Calculated properties

HfNb2Mo (331) surface in Fm-3m by r2SCAN -> work function 3.93 eV
Nd2ScSi2 (211) surface in P4/mbm by r2SCAN -> work function 3.24 eV
Ti3Cu2O in P4132, (100) surface by PBEsol -> work function 3.89 eV
ScZr2Sb (010) surface in Cmcm by r²SCAN+rVV10 -> work function 2.89 eV
Ti3MnB4 (111) surface in Pmmm by r2SCAN -> work function 4.32 eV
Ta2Nb2Pd (110) surface in I4/mmm by r2SCAN -> work function 4.44 eV
TiW7 (112) surface in P4/mmm by r2SCAN -> work function 4.81 eV
Sc2PdAl (102) surface in P4/mmm by r2SCAN -> work function 3.77 eV
ScMoN2 (10-14) surface in R-3m by r2SCAN -> work function 2.39 eV
Zr3Co (01-13) surface in P-3m1 by r2SCAN -> work function 3.74 eV
CrTe5 (100) surface in P2/m by r2SCAN -> work function 5.25 eV
ZrPd2 (103) surface in I4/mmm by r2SCAN -> work function 4.05 eV